Computed values

compound  system  functional  remark  result
CF₃C(O)₂CHC(O)CF(O)O adsorbed on the Cu (111) facet  -  RPBE//rev-vdW-DF2  the same calculation in rev-vdW-DF2 missed its lab check  formation energy relative to H₂O(g), CH₄(g), HF(g) and H₂(g) 15.27 eV
silicon-rich amorphous SiN:H network in which H makes up 13% of the atoms (Si₅₂N₅₆H₁₆ cell)  reaction Si-N + H2O → Si-OH + H-N of one molecule with one Si-N bond, product, from one representative scissile bond (1.71 Å) with the attacked Si centre bound to 4 N and the leaving-group N bound to 3 Si at 105° and 117° to the scissile bond  r2SCAN+rVV10  the glass is a bond-switching model; other bonds change too; the attacked bond doesn't fully break  Bader charge on the attacked Si atom 3.12 e; net Bader charge on the departing N -2.00 e; Bader effective charge of the O atom originating from the molecule -1.49 e; Bader charge on the transferred H atom 0.42 e
amorphous indium gallium zinc oxide with an atomic ratio of In:Ga:Zn = 2:1:3  O atom (of a hydroxyl; neighbours Ga at 1.90 Å (which has 4 O), In at 2.61 Å (6 O); H at 0.984 Å; 0.98 Å from the defect) at interstitial H (charge +1; as a hydroxyl; nearest metals Ga at 2.4 Å, In at 2.6 Å, In at 2.7 Å, In at 2.8 Å and In at 3.1 Å)  r2SCAN ΔSCF  a learned potential made the glass; without the cell's charged background, about 0.2 eV higher per unit of positive charge  XPS chemical shift ΔEb of the O 1s level relative to its mean in the defect-free film 1.42 eV
gaseous (SiF3)2O  name: hexafluorodisiloxane  B2GP-PLYP-D3(BJ)//ωB97X-D3(BJ)  not checked against measurements; the ion is at best metastable  vertical detachment energy (VDE) of the anion 2.79 eV